Simulation summary

MgNbI6 (F222)
functional: r2SCAN+rVV10
V/N: 36 Å3/atom

βII-lithium cobalt silicate
functional: GGA-PBE
V/N: 10 Å3/atom

La₂Pt₃Ge (P6₃/mmc)
functional: r²SCAN
V/N: 20 Å3/atom

MoMn₄SiB₂ (I4/mcm)
functional: r²SCAN
V/N: 11 Å3/atom